crystal, space group, case, theory, remark, result
CaCuAl4Ge2, R-3m, at the lattice parameters of CaAuAl4Ge2, r²SCAN, -, DOS within ~0.2 eV of E_F 0.203 states/eV per atom
Mg2La2Sb2N, I4/mmm, -, PET-OMAD-S (machine-learned potential), without LO-TO splitting, highest optical phonon frequency at Γ 345 cm-1
Ba2ZrTiS6, Fm-3m, -, BLYP, -, volume per atom 25.2 Å^3/atom
AlB2N2P, I-4m2, -, PET-OMAD-S+D3(BJ) (machine-learned potential), -, Voigt–Reuss–Hill shear modulus 162.0 GPa; Young's modulus (Voigt–Reuss–Hill average) 386.6 GPa; c11 435.3 GPa; c12 39.10 GPa; c13 136.8 GPa; c33 400.9 GPa
VMnIrNi, Pmmm, +2% [100] uniaxial strain, r²SCAN, doubtful; without LO-TO splitting, highest optical phonon frequency at Γ 277 cm-1
LuSbS4, C2/c, -, GGA-PBEsol, doubtful: it relaxed to a cell whose proportions differ from the given one's by over 8%, E_f -0.82 eV/atom
In5As3S3, Pmm2, -, SevenNet-l3i5 (machine-learned potential), -, "Voigt–Reuss–Hill shear modulus 13.35 GPa; Young's modulus (Voigt–Reuss–Hill average) 34.78 GPa; ν_H 0.303; speed of sound (longitudinal, polycrystalline) 3.228 km s⁻¹; speed of sound (shear waves, polycrystal) 1.716 km s⁻¹; Θ_D (elastic) 184.1 K"
NbMnRuIr, F-43m, biaxially strained by -0.5% in the (111) plane, PBEsol+DMFT, -, max. long-lived d moment (PM state) 3.901 μB; maximum instantaneous local moment of a d shell 4.009 μB
NiRh2, Immm, at the lattice parameters of IrRh2, GGA-PBEsol, -, DOS within ~0.2 eV of E_F 1.978 states/eV per atom; mean magnitude of the group velocity on the Fermi surface 2.402 10⁵ m/s; electron spin polarization in an energy window around E_F 2.32 %; maximum spin magnetic moment on a single atom 0.276 μB; direction-averaged ω_p 5.576 eV; direction-averaged resistivity scaling figure of merit (ρ_0λ) 4.986 10⁻¹⁶ Ω m²
YSc2AlN4, R-3m, -1.6% biaxial strain in the (10-10) plane, r²SCAN, without LO-TO splitting, highest optical phonon frequency at Γ 702 cm-1
Y5B, R-3m, -, GGA-PBEsol, -, volume per atom 27.3 Å^3/atom
KNa2LaI6, R3, -, AM05, doubtful: it includes the strain energy of another functional's geometry, E_f -1.47 eV/atom